First-principles data

Na5Ag2Cl7 in I4/mmm
functional: an optimally tuned hybrid (PBE-based, with a spin-orbit correction)
calculated optimally tuned hybrid-functional separation between the lowest direct gap and the fundamental gap: 1.64 eV

3R-copper aluminum oxide
functional: an optimally tuned hybrid (PBE-based, with a spin-orbit correction)
calculated optimally tuned hybrid-functional separation between the lowest direct gap and the fundamental gap: 0.42 eV

lithium telluride in No. 194
functional: an optimally tuned hybrid (PBE-based, with a spin-orbit correction)
calculated optimally tuned hybrid-functional separation between the lowest direct gap and the fundamental gap: 0.59 eV

berlinite (aluminum phosphate) in No. 152
functional: an optimally tuned hybrid (PBE-based)
calculated optimally tuned hybrid-functional separation between the lowest direct gap and the fundamental gap: 0.09 eV
tuned amount of Fock exchange in the short range: 39.3 %
Wannier spread Ω of the orbital used for tuning: 1.26 Å²

lutetium oxychloride in No. 59
functional: an optimally tuned hybrid (PBE-based, with a spin-orbit correction)
calculated optimally tuned hybrid-functional separation between the lowest direct gap and the fundamental gap: 0.00 eV

orthorhombic lithium thiogallate
functional: an optimally tuned hybrid (PBE-based, with a spin-orbit correction)
calculated optimally tuned hybrid-functional separation between the lowest direct gap and the fundamental gap: 0.00 eV

Na2CuAlP2 in No. 72
functional: an optimally tuned hybrid (PBE-based, with a spin-orbit correction)
calculated optimally tuned hybrid-functional separation between the lowest direct gap and the fundamental gap: 0.19 eV

defect chalcopyrite mercury thiogallate
functional: an optimally tuned hybrid (PBE-based, with a spin-orbit correction)
calculated optimally tuned hybrid-functional separation between the lowest direct gap and the fundamental gap: 0.00 eV

thallium calcium bromide in No. 63
functional: an optimally tuned hybrid (PBE-based, with a spin-orbit correction)
calculated optimally tuned hybrid-functional separation between the lowest direct gap and the fundamental gap: 0.17 eV

Ba5Bi2O9Cl2 in No. 155
functional: an optimally tuned hybrid (PBE-based, with a spin-orbit correction)
calculated optimally tuned hybrid-functional separation between the lowest direct gap and the fundamental gap: 0.03 eV

vacancy-ordered double perovskite cesium hafnium bromide
functional: an optimally tuned hybrid (PBE-based, with a spin-orbit correction)
calculated optimally tuned hybrid-functional separation between the lowest direct gap and the fundamental gap: 0.00 eV

magnesium iodide in No. 166
functional: an optimally tuned hybrid (PBE-based, with a spin-orbit correction)
calculated optimally tuned hybrid-functional separation between the lowest direct gap and the fundamental gap: 0.48 eV

sodium hexafluoroantimonate in No. 148
functional: an optimally tuned hybrid (PBE-based, with a spin-orbit correction)
calculated optimally tuned hybrid-functional separation between the lowest direct gap and the fundamental gap: 0.00 eV

Li2MgSiSe4 in No. 82
functional: an optimally tuned hybrid (PBE-based, with a spin-orbit correction)
calculated optimally tuned hybrid-functional separation between the lowest direct gap and the fundamental gap: 0.00 eV

CsLiAs2O6 in No. 1
functional: an optimally tuned hybrid (PBE-based, with a spin-orbit correction)
calculated optimally tuned hybrid-functional separation between the lowest direct gap and the fundamental gap: 0.21 eV

ordered TlBr0.5Cl0.5 in No. 31
functional: an optimally tuned hybrid (PBE-based, with a spin-orbit correction)
calculated optimally tuned hybrid-functional separation between the lowest direct gap and the fundamental gap: 0.00 eV